We ran PBEsol on Hf2ZrCN2 (space group P3m1) and found that its atomic volume is 12 A^3/atom.
When B5P2AsBi2 (space group C2) is calculated with r²SCAN, the atomic volume is 15 A^3/atom.